- Mn2Au4Zn3 (C2/m): PET-OMat-S (machine-learned potential) bulk modulus 108 GPa
- IrNTe (P21/c): PET-MAD-S 1.6 (machine-learned potential) formation energy 0.33 eV/atom
- SiSe2 (P-3m1), +0.75% biaxial strain in the (0001) plane: HSE06+D3 calculated smallest direct gap 1.901 eV, hole mass (harmonic mean over directions) 0.357 m_e, energy relative to the unstrained cell 1.598 meV/atom, mean in-plane stress, positive in tension 1.498 GPa
- InAl4P4As (Imm2): SOGGA11 (remark: doubtful) hole mass (harmonic mean over directions) 0.461 m_e
- GaAl4P4As (R3m): HSE06 calculated smallest direct gap 2.741 eV, hole mass (harmonic mean over directions) 0.344 m_e, median energy of the optical transitions 5.594 eV
- WAgCoCu (F-43m): MACE-MPA-0 (machine-learned potential) formation energy 0.60 eV/atom
- LiLaTi2O6 (Amm2): SevenNet-0 (machine-learned potential) (remark: without LO-TO splitting) highest zone-center phonon 739 cm-1
- MgPb3Se2Te2 (R3m): HSE06 calculated band gap 0.94 eV
- PdCu4Ag (F-43m), on the lattice of PdCu4In: rVV10 density of states within about 0.2 eV of the Fermi level 0.401 states/eV per atom
- ZrTiMo2Si2 (Pmn2_1), on the lattice of HfZrMo2Si2: PBEsol density of states within about 0.4 eV of the Fermi level 0.530 states/eV per atom, shear modulus (Hill average) 94.45 GPa, Young's modulus (Hill average) 237.7 GPa, Poisson's ratio (Hill average) 0.258, longitudinal speed of sound in a polycrystal 6.645 km/s, transverse speed of sound in a polycrystal 3.795 km/s
- LaTa2Fe3 (P4/mmm), spins ferromagnetic: BEEF-vdW (remark: doubtful: it includes the strain energy of another functional's geometry) formation energy 0.03 eV/atom
- Ag2CuPO4 (P1): ωB97X calculated band gap 6.74 eV
- Rb2CdPbTe4 (P4_2/mcm): PBEsol+D3(BJ) (remark: doubtful: it includes the strain energy of another functional's geometry) formation energy -0.53 eV/atom
- Ti8PdAuZn2 (I4/mmm): PET-OMAD-S (machine-learned potential) formation energy -0.29 eV/atom
- Y2Pt3PdCd2 (P3m1): r2SCAN formation energy -0.92 eV/atom
- PbFeC2O6 (R-3m): PBEsol formation energy -1.29 eV/atom
- HfPt2Se5Te (Cm): r2SCAN+rVV10 volume 24.4 Å³/atom
- LiH3N3C3S3Cl (R3m): r2SCAN formation energy -0.29 eV/atom
- CsIBr (Cm), Cm order with 25% unlike pairs: HSE06 formation energy -1.30 eV/atom
- InSnPS6 (R3): MACE-MPA-0 (machine-learned potential) (remark: without LO-TO splitting) highest zone-center phonon 367 cm-1
- Rh8Ir (I4/mmm), at 4 GPa: PBEsol density of states within about 0.2 eV of the Fermi level 1.164 states/eV per atom
- K3BiAs6Se12 (P-3): r2SCANh calculated smallest direct gap 2.358 eV
- C5FeSe5 (C2/c), -1% biaxial strain in the (100) plane: HSE06 calculated smallest direct gap 2.438 eV, hole mass (harmonic mean over directions) 1.092 m_e
- PTlF6 (R-3): PBEsol hole mass (harmonic mean over directions) 4.016 m_e
- Sr2PbB3P3O15 (C2), +3% uniaxial strain along [100], other dimensions held: HSEsol calculated band gap 6.39 eV
- MgCd2Te3 (Cm), on the lattice of MgZn2Te3: HSE06 calculated band gap 2.67 eV
- Pd2AuAgSn4 (P-3m1): r2SCAN volume 21.4 Å³/atom
- Rb2SnSe2O8 (R-3m): OFR2 electron effective mass 0.59 m_e
- Nb8Fe (Fmmm), at 8 GPa: r2SCAN volume 16.4 Å³/atom
- UAu2Sn (R-3m): BEEF-vdW magnetic moment 0.00 μB/atom
- Cu3PSe4 (Pmn21), +3% uniaxial strain along [100], other dimensions held: r2SCAN mean distance to the nearest neighbour 2.331 Å, shortest distance from P to its first shell of neighbours 2.273 Å, longest distance from P to its first shell of neighbours 2.301 Å
- AgAu5In4Sb4 (P-1): r2SCAN volume 24.1 Å³/atom